r2SCAN meta-GGA predicts that monoclinic Ga3Pd2Zr2 (space group C2/m) has a width of hyperbolic range of 0.00 eV and a mean interband ε2 from 800 to 2500 nm of 35.

r2SCAN meta-GGA gives LiAcPt2Ge2 (space group P-3m1) a width of hyperbolic range of 0.00 eV and a mean interband ε2 from 800 to 2500 nm of 20.